PtCuAl$_{6}$ (space group P$\bar{6}$m2)
functional: WC
mean density of states in a window of roughly ±0.2 eV centred on E$_{F}$: 0.431 states/eV per atom

CrCo$_{6}$Sn (space group P4/mmm)
functional: rVV10
remark: doubtful
mean density of states in a window of roughly ±0.2 eV centred on E$_{F}$: 1.284 states/eV per atom
spin polarisation of the electronic states near the Fermi level: -60.71 %
largest single-site spin moment (m$_{max}$): 1.482 μ_B

PdPbI$_{6}$ (space group R$\bar{3}$m), (0001)-plane biaxial strain: -0.75%
functional: PBEsol
remark: doubtful: the average over energy may be far from the value at the Fermi level itself, and can even change the other way
mean density of states in a window of roughly ±0.2 eV centred on E$_{F}$: 0.421 states/eV per atom

ZrMnZn$_{3}$Hg (space group R3m), [0001] axis strained uniaxially by +2.4%
functional: PBEsol
mean density of states in a window of roughly ±0.2 eV centred on E$_{F}$: 0.502 states/eV per atom
spin polarisation of the electronic states near the Fermi level: -28.08 %
largest single-site spin moment (m$_{max}$): 2.756 μ_B
E(ε) − E(0): 2.993 meV per atom
stress along the uniaxial loading direction (positive for tension): 2.354 GPa

AlB2-type TiB2 (space group P6/mmm), +2.25% shear strain between [1-100] and [11-20]
functional: HSE06
mean density of states in a window of roughly ±0.2 eV centred on E$_{F}$: 0.098 states/eV per atom
E(ε) − E(0): 4.249 meV per atom
tangential stress: 7.246 GPa

Ca2TaPt4Si3 (space group P-4m2)
functional: r2SCAN
mean density of states in a window of roughly ±0.2 eV centred on E$_{F}$: 0.653 states/eV per atom

AlB2-type plutonium diboride, [0001] axis strained uniaxially by +3%
functional: LDA (VWN)
remark: not the ground state
mean density of states in a window of roughly ±0.2 eV centred on E$_{F}$: 1.894 states/eV per atom
mean Fermi velocity ⟨v$_{F}$⟩: 1.308 10⁵ m/s
spin polarisation of the electronic states near the Fermi level: 73.73 %
largest single-site spin moment (m$_{max}$): 3.738 μ_B

chromium monoxide (space group P4$_{2}$/mmc), in the CuO lattice
functional: PBEsol+SOC
mean density of states in a window of roughly ±0.2 eV centred on E$_{F}$: 0.739 states/eV per atom
largest single-site spin moment (m$_{max}$): 2.814 μ_B
maximum magnitude of the site-projected orbital moment: 0.022 μ_B

BePbPSb (space group Cc), in the BeSnPSb lattice
functional: PBEsol
mean density of states in a window of roughly ±0.2 eV centred on E$_{F}$: 0.117 states/eV per atom
arithmetic mean of the Voigt and Reuss shear moduli: 30.01 GPa
polycrystalline Young's modulus (Hill): 78.43 GPa
Hill-averaged Poisson ratio: 0.307
polycrystalline longitudinal sound velocity: 4.033 km/s
polycrystalline transverse sound velocity: 2.130 km/s

NaYZn$_{2}$Ga$_{2}$ (space group P$\bar{3}$m1)
functional: PBEsol
mean density of states in a window of roughly ±0.2 eV centred on E$_{F}$: 0.278 states/eV per atom

AgAuSn$_{8}$ (space group C222)
functional: PBEsol
mean density of states in a window of roughly ±0.2 eV centred on E$_{F}$: 0.429 states/eV per atom

YGaI (space group P$\bar{3}$m1)
functional: r2SCAN+D3(BJ)
mean density of states in a window of roughly ±0.2 eV centred on E$_{F}$: 0.195 states/eV per atom